DFT results

* Pt$_{2}$Se$_{3}$Tl (P$\bar{3}$m1): QSGW E$_{g}$^dir (QSGW) 0.99 eV
* BiLiS$_{2}$ (R$\bar{3}$m): QSGW E$_{g}$^dir (QSGW) 2.34 eV
* strontium zirconium selenide (SrZrSe$_{3}$) (Pnma): QSGW E$_{g}$^dir (QSGW) 1.08 eV
* BiOS (I4/mmm): QSGW E$_{g}$^dir (QSGW) 2.26 eV
* LiNbO2 (P63/mmc): QSGW E$_{g}$^dir (QSGW) 2.72 eV
* InSTe (P2$_{1}$/c): QSGW E$_{g}$^dir (QSGW) 1.37 eV
* clinopyroxene CaZnGe2O6 (C2/c): QSGW E$_{g}$^dir (QSGW) 6.87 eV
* PbS$_{2}$Sn (Pmc2$_{1}$): QSGW E$_{g}$^dir (QSGW) 1.89 eV
* AgIn2AsTe2 (I-4m2): QSGW E$_{g}$^dir (QSGW) 0.74 eV
* AgAsS (Pnma): QSGW E$_{g}$^dir (QSGW) 1.08 eV
* Au2GaAlSe4 (I-4): QSGW E$_{g}$^dir (QSGW) 1.20 eV
* Mg$_{4}$Se$_{3}$Te (R3m): QSGW E$_{g}$^dir (QSGW) 3.92 eV
* NaLi2Sb (Fm-3m): QSGW E$_{g}$^dir (QSGW) 3.17 eV
* BiCuPdS$_{3}$ (P2$_{1}$2$_{1}$2$_{1}$): QSGW E$_{g}$^dir (QSGW) 1.30 eV
* orthorhombic beryllium silicon nitride: QSGW E$_{g}$^dir (QSGW) 8.48 eV
* SrIn2As2 (P63/mmc): QSGW E$_{g}$^dir (QSGW) 0.44 eV
* AlCdSbTe (R3m): QSGW E$_{g}$^dir (QSGW) 2.25 eV
* CdMg$_{2}$Te$_{3}$ (Cc): QSGW E$_{g}$^dir (QSGW) 3.68 eV
* sphalerite (zinc sulfide): QSGW E$_{g}$^dir (QSGW) 4.35 eV; vs expt.: band gap = 3.67 eV (cubic, 298 K)
* ilmenite-type magnesium metastannate: QSGW E$_{g}$^dir (QSGW) 6.95 eV
* gallium antimonide-I: QSGW E$_{g}$^dir (QSGW) 1.17 eV; vs expt.: band gap = 0.7 eV (cubic, 300 K)
* Ag$_{2}$HgSe$_{3}$SnTe (Cm): QSGW E$_{g}$^dir (QSGW) 0.39 eV
* titanium trisulfide (TiS$_{3}$) (P2$_{1}$/m): QSGW E$_{g}$^dir (QSGW) 1.25 eV; vs expt.: band gap = 1.3 eV
* alpha-lithium gallate (R$\bar{3}$m): QSGW E$_{g}$^dir (QSGW) 8.38 eV; vs expt.: LiGaO2 (orthorhombic, Pna21): band gap = 5.6 eV